According to r2SCAN+rVV10, the reaction O-AlMe2* + H2O → O-AlMe(OH)* + CH4 (co-reactant's ligand exchange; following O-H* + AlMe3 → O-AlMe2* + CH4; the grafted Al is bonded to one O and one OH of the surface) on hydroxylated hexagonal La2O3(0001) with a surface OH concentration of 10.0 × 10¹⁴ cm⁻² (surface supercell of 1.20 nm²) has a length of the new Al-O bond in the product of 1.81 Å and a length of the new H-O bond in the product of 0.96 Å.